Calculated properties

GaBAs₂ (R3m), (112̄0) surface plane, slab thickness = 7.4 Å; HSE03; valence band maximum below the vacuum level 5.27 eV
W2SSeTe2 (P3m1), neutral W vacancy (next to 3 S and 3 Te), 24-atom cell, from the pure elements; r2SCAN+rVV10; energy of formation 3.26 eV
GeBi₂Te₄ (R3m); rSCAN; calculated min. direct gap 0.417 eV; vs measured: GeBi2Te4 (R-3m): band gap 0.18 eV
TiCoCuAl (P4mm); SevenNet-0 (machine-learned potential); compression modulus 144 GPa